## electron-induced dipolar dissociation of gaseous RuO2F2 into F⁻ and RuO2F⁺
r2SCAN-D4//ωB97X-D3(BJ) results
remark: not checked against measurements; the double hybrid and the other functionals disagree; a ground state's spin is unsure
0 K thermochemical threshold energy: 10.67 eV

## the gas-phase dissociative ionization e⁻ + HNO3 → HONO⁺ + O + 2 e⁻, parent molecule: nitric acid
CCSD(T)//ωB97X-D3(BJ) results
0 K thermochemical threshold energy: 13.93 eV

## gas-phase ion-pair formation e⁻ + HfCl3(OPh) → HfCl3⁺ + OPh⁻ + e⁻
B2GP-PLYP-D3(BJ)//ωB97X-D3(BJ) results
remark: not checked against measurements
0 K thermochemical threshold energy: 10.24 eV

## the gas-phase dissociative ionization e⁻ + tBuCOOH → (CH3)2CC(O)OH⁺ (rearranged) + CH3 + 2 e⁻, parent molecule: pivalic acid
ωB97M-V//ωB97X-D3(BJ) results
0 K thermochemical threshold energy: 10.39 eV

## the gas-phase ion-pair formation e⁻ + PHCl2 → PHCl⁺ + Cl⁻ + e⁻
PBE0-D3(BJ)//ωB97X-D3(BJ) results
remark: not checked against measurements
0 K thermochemical threshold energy: 8.99 eV

## the gas-phase dissociative ionization e⁻ + CoF2(NH2) → CoF2 + NH2⁺ + 2 e⁻
PBE0-D3(BJ)//ωB97X-D3(BJ) results
remark: not checked against measurements
0 K thermochemical threshold energy: 12.75 eV

## dissociative electron capture by gaseous IrCl2(NH2) to form the IrCl2⁻ anion and neutral NH2
ωB97M-V//ωB97X-D3(BJ) results
remark: not checked against measurements
0 K thermochemical threshold energy: -0.51 eV

## reaction VO2Cl(g) + e⁻ → VO2⁻(g) + Cl(g)
CCSD(T)//ωB97X-D3(BJ) results
remark: not checked against measurements; some of this molecule's thresholds have a large triples correction
0 K thermochemical threshold energy: 2.62 eV

## the gas-phase ion-pair formation e⁻ + SiBr2I → SiBrI⁺ + Br⁻ + e⁻
ωB97M-V//ωB97X-D3(BJ) results
remark: not checked against measurements
0 K thermochemical threshold energy: 7.82 eV

## polar dissociation of an isolated RhCl(NH2) molecule to RhCl⁺ and NH2⁻ by electron impact
PBE0-D3(BJ)//ωB97X-D3(BJ) results
remark: not checked against measurements; a ground state's spin is unsure
0 K thermochemical threshold energy: 10.80 eV

## gas-phase dissociative ionization e⁻ + Hf(SMe)4 → Hf(SMe)3 + SMe⁺ + 2 e⁻
r2SCAN-D4//ωB97X-D3(BJ) results
remark: not checked against measurements
0 K thermochemical threshold energy: 12.97 eV

## gas-phase dissociative electron attachment e⁻ + Zn(NHtBu) → Zn + NHtBu⁻
CCSD(T)//ωB97X-D3(BJ) results
remark: not checked against measurements
0 K thermochemical threshold energy: 0.13 eV

## gas-phase ion-pair formation e⁻ + Al(CH2SiMe3)Cl2 → AlCl2⁻ + CH2SiMe3⁺ (rearranged) + e⁻
B2GP-PLYP-D3(BJ)//ωB97X-D3(BJ) results
remark: not checked against measurements
0 K thermochemical threshold energy: 7.83 eV

## gas-phase dissociative electron attachment e⁻ + NHiPr → NiPr + H⁻, parent molecule: isopropylaminyl radical
B2GP-PLYP-D3(BJ)//ωB97X-D3(BJ) results
remark: not checked against measurements
0 K thermochemical threshold energy: 3.06 eV

## Mo(OH)2 + O⁺ + 2e⁻ channel in the electron ionization of gas-phase MoO(OH)2
r2SCAN-D4//ωB97X-D3(BJ) results
remark: not checked against measurements; a ground state's spin is unsure
0 K thermochemical threshold energy: 20.52 eV

## gas-phase TeO⁺ production via e⁻ + TeO(OH) → TeO⁺ + OH + 2e⁻
ωB97M-V//ωB97X-D3(BJ) results
remark: not checked against measurements
0 K thermochemical threshold energy: 12.07 eV

## formation of the AsH3⁺/CoCl2⁻ ion pair in electron collisions with free CoCl2(AsH3) molecules
B2GP-PLYP-D3(BJ)//ωB97X-D3(BJ) results
remark: not checked against measurements; spin-contaminated
0 K thermochemical threshold energy: 7.52 eV

## gas-phase dissociative ionization e⁻ + YMe2(OH) → YMe(OH)⁺ + CH3 + 2 e⁻
ωB97M-V//ωB97X-D3(BJ) results
remark: not checked against measurements
0 K thermochemical threshold energy: 8.48 eV

## gas-phase dissociative ionization e⁻ + MgH(OMe) → Mg(OMe) + H⁺ + 2 e⁻
PBE0-D3(BJ)//ωB97X-D3(BJ) results
remark: not checked against measurements
0 K thermochemical threshold energy: 16.42 eV

## gas-phase dissociative ionization e⁻ + MoCl2(OEt) → MoCl(OEt) + Cl⁺ + 2 e⁻
B2GP-PLYP-D3(BJ)//ωB97X-D3(BJ) results
remark: not checked against measurements
0 K thermochemical threshold energy: 17.16 eV

## gas-phase ion-pair formation e⁻ + YH(OEt)2 → Y(OEt)2⁺ + H⁻ + e⁻
ωB97M-V//ωB97X-D3(BJ) results
remark: not checked against measurements
0 K thermochemical threshold energy: 7.60 eV

## the gas-phase ion-pair formation e⁻ + IrH2F2 → IrH2F⁺ + F⁻ + e⁻
r2SCAN-D4//ωB97X-D3(BJ) results
remark: not checked against measurements
0 K thermochemical threshold energy: 10.46 eV

## gas-phase EI fragmentation AsOBr + e⁻ → [AsO]⁺ + Br + 2e⁻
B2GP-PLYP-D3(BJ)//ωB97X-D3(BJ) results
remark: not checked against measurements
0 K thermochemical threshold energy: 11.08 eV

## gas-phase dissociative ionization e⁻ + GaMe2(OCH2CF3) → GaMe2 + OCH2CF3⁺ (rearranged) + 2 e⁻
B2GP-PLYP-D3(BJ)//ωB97X-D3(BJ) results
remark: not checked against measurements
0 K thermochemical threshold energy: 12.18 eV

## the gas-phase dissociative ionization e⁻ + α-terpinene → C9H13⁺ (SMILES C[CH]C1=CC=C(C)CC1) + CH3 + 2 e⁻, parent molecule: 1-isopropyl-4-methyl-1,3-cyclohexadiene
PBE0-D3(BJ)//ωB97X-D3(BJ) results
0 K thermochemical threshold energy: 8.92 eV

## loss of F⁻ from VF4 on gas-phase electron attachment to leave neutral VF3
ωB97M-V//ωB97X-D3(BJ) results
remark: not checked against measurements; a structure keeps a stray imaginary mode
0 K thermochemical threshold energy: 1.19 eV

## gas-phase ion-pair formation e⁻ + SiMe3(dmp) → SiMe2(dmp)⁺ + CH3⁻ + e⁻, dmp: 3-dimethylaminopropyl
r2SCAN-D4//ωB97X-D3(BJ) results
remark: not checked against measurements
0 K thermochemical threshold energy: 7.48 eV

## I⁻ + Li channel in DEA to gaseous LiI
CCSD(T)//ωB97X-D3(BJ) results
remark: not checked against measurements
0 K thermochemical threshold energy: 0.55 eV

## non-resonant production of the Ti⁺/I⁻ ion pair by electron impact on gaseous TiI
B2GP-PLYP-D3(BJ)//ωB97X-D3(BJ) results
remark: not checked against measurements
0 K thermochemical threshold energy: 6.83 eV

## gas-phase dissociative electron attachment e⁻ + SiHEt2 → SiHEt + C2H5⁻
B2GP-PLYP-D3(BJ)//ωB97X-D3(BJ) results
remark: not checked against measurements
0 K thermochemical threshold energy: 2.95 eV

## the gas-phase ion-pair formation e⁻ + CH2OH → HCHO⁺ + H⁻ + e⁻, parent molecule: hydroxymethyl radical
CCSD(T)//ωB97X-D3(BJ) results
remark: not checked against measurements
0 K thermochemical threshold energy: 11.34 eV

## gas-phase dissociative ionization e⁻ + GaCl(OiPr) → Ga(OiPr)⁺ + Cl + 2 e⁻
ωB97M-V//ωB97X-D3(BJ) results
remark: not checked against measurements
0 K thermochemical threshold energy: 10.95 eV